Simulation summary

## Sn6Nb6Sc (P6/mmm, no. 191)
r2SCAN results
ρλ product along the least favorable axis: 52.5 ×10⁻¹⁶ Ω m²

## Zn8RuY3 (R3m, no. 160)
r2SCAN results
ρλ product along the least favorable axis: 38.5 ×10⁻¹⁶ Ω m²

## PdMg4Ca (Pmma, no. 51)
r2SCAN results
ρλ product along the least favorable axis: 17.4 ×10⁻¹⁶ Ω m²

## Ga2AgPt9 (P4/mmm, no. 123)
r2SCAN results
ρλ product along the least favorable axis: 13.0 ×10⁻¹⁶ Ω m²